- AuSbTe [C2/c]: GGA-PBEsol (remark: doubtful: it relaxed to a cell whose proportions differ from the given one's by over 8%) formation energy -0.12 eV atom⁻¹
- Ti₅HfN₅ [C2/m]: r²SCAN+SOC formation energy -1.81 eV atom⁻¹
- AlAg₃Ba₄ [Pmm2]: r2SCAN meta-GGA formation energy -0.23 eV atom⁻¹
- trigonal silver fulminate (AgNCO) [R3̄]: GAM (remark: doubtful: it includes the strain energy of another functional's geometry) formation energy 0.31 eV atom⁻¹
- Tl₂Po [P3]: r2SCAN meta-GGA (remark: doubtful: it includes the strain energy of another functional's geometry) formation energy -0.26 eV atom⁻¹
- AlGe2Sb [I-42d]: DFT-LDA formation energy 0.05 eV atom⁻¹
- NiCo₅ [P6̄2m]: GGA-PBEsol formation energy -0.01 eV atom⁻¹
- Al₂FeCrMg₂O₈ [Imm2]: HSE06 hybrid DFT (remark: not the ground state) formation energy -2.57 eV atom⁻¹
- InAu3 [Fm-3m]: WC formation energy -0.10 eV atom⁻¹
- ordered SrS₀.₂Se₀.₈ [I4/mmm]: DFT-LDA (remark: doubtful: it includes the strain energy of another functional's geometry) formation energy -2.14 eV atom⁻¹
- Bi₃AsSe₂ [C2/c]: PET-OMat-S (machine-learned potential) (remark: doubtful: it relaxed to a cell whose proportions differ from the given one's by over 8%) formation energy -0.11 eV atom⁻¹
- NiTiHf [Pnma]: GGA-PBEsol formation energy -0.34 eV atom⁻¹
- GaYO₃ [R3̄c]: GGA-PBEsol formation energy -2.79 eV atom⁻¹
- Zn2SSe [I-42d]: r2SCAN meta-GGA (remark: doubtful: it includes the strain energy of another functional's geometry) formation energy -0.93 eV atom⁻¹
- α-PbO2-type SnO2 [Pbcn]: r²SCAN+D3(BJ)-ATM formation energy -1.90 eV atom⁻¹; vs experimental value: SnO2 (tetragonal, P42/mnm): formation enthalpy = -580.7 kJ/mol (298 K)
- HfSc₂BaO₆ [Pmc2₁]: r²SCAN+D3(BJ) formation energy -3.64 eV atom⁻¹
- La₂Te₃MoO₁₂ [Pnma]: HSE06 hybrid DFT formation energy -2.03 eV atom⁻¹
- Nb₂ScB₆ [P6/mmm]: GGA-PBEsol formation energy -0.92 eV atom⁻¹
- GaCuAu₄ [Cmmm]: HSE06 hybrid DFT (remark: doubtful: it includes the strain energy of another functional's geometry) formation energy -0.11 eV atom⁻¹
- HfZr3Mn4Rh4Ge4 [P-43m]: SevenNet-l3i5 (machine-learned potential) formation energy -0.50 eV atom⁻¹
- ZnNbTi₂ [I4/mmm]: r²SCAN+SOC formation energy -0.09 eV atom⁻¹
- BiSb₅SeTe₈ [Cm]: r²SCAN+rVV10 (remark: doubtful: it includes the strain energy of another functional's geometry) formation energy -0.16 eV atom⁻¹
- Hf6MnP2 [P-62m]: MS-B86bl (remark: doubtful: it includes the strain energy of another functional's geometry) formation energy -0.67 eV atom⁻¹
- Sr₃RaS₄ [Cmmm]: HSE06 hybrid DFT formation energy -2.25 eV atom⁻¹